Simulation summary

[PBEsol on r2SCAN geometries] Ni2Al3 intermetallic in P-3m1, Na replacing Ni, chemical potentials bounded by the elemental phases or spontaneous vacancy formation, competing compounds not considered (remark: not checked against measurements): dissolution energy of Na from bulk Na (Ni-rich) = 4.12 eV, dissolution energy of Na from bulk Na (Al-rich) = 2.57 eV
[r2SCAN on r2SCAN+rVV10 geometries] bare Ru(0001), O atom (bonded to C and Si, and to Ru of the surface; one of 2 alike) of intact adsorbed Si(nPr)(OMe)3, coverage 0.63 per nm²: O Bader charge (ground state) = -1.37 e, Bader charge of O with the core hole (hole charge included) = -0.83 e, adsorbate's uptake of Bader electrons in response to core ionisation (overstates the charge transfer) = 0.37
[optB88-vdW//rev-vdW-DF2] atomic H adsorbed on Si-terminated tetragonal WSi2(112) precovered with 12.1 O per nm², 1.24 nm² cell (remark: the same calculation in rev-vdW-DF2 missed its lab check on clean surfaces; the surface itself rearranges; the layer rearranges into a higher form than its reference, and a lower one may exist; may include a further rebuilding of the surface): formation energy relative to H2(g) = -0.02 eV, change in adsorbate binding energy from the clean surface (positive = weakened, negative = strengthened) = 0.56 eV
[r²SCAN] ordered Hf0.5Zr0.5O2 in Pc, N replacing O neighboring Ga replacing Hf, polar orthorhombic phase, Hf and Zr in alternate (001) planes, charge +3, at a 3-fold site of O, C1 symmetry, local vibrational mode: the highest of 2 found about its light atoms (remark: its lab check passed, but had no case like this; further local modes may be missing): harmonic wavenumber shift Δν for ¹⁵N-for-¹⁴N substitution at the defect's nitrogen atom = -23.1 cm^-1, harmonic wavenumber shift Δν for ¹⁸O-for-¹⁶O substitution at one oxygen atom 1.31 Å from the defect's nitrogen = -24.5 cm^-1